the reaction CH3CH2I* → C2H5* + I* on Pt(111) / rev-vdW-DF2 (remark: further bonds break past the saddle) / d$_{TS}$(C-I), breaking bond: 2.74 Å / magnitude of the TS imaginary frequency with the slab atoms held fixed: 138 1/cm / q$_{Bader}$(ads) at the TS: 0.38 e / zero-point vibrational energy correction to the forward reaction barrier: -0.13 eV
CH$_3$I(a) → CH$_3$(a) + I(a) on the Si-terminated (110) face of Mo$_5$Si$_3$ / rev-vdW-DF2 / d$_{TS}$(C-I), breaking bond: 2.95 Å / magnitude of the TS imaginary frequency with the slab atoms held fixed: 283 1/cm / q$_{Bader}$(ads) at the TS: -0.27 e / zero-point vibrational energy correction to the forward reaction barrier: -0.08 eV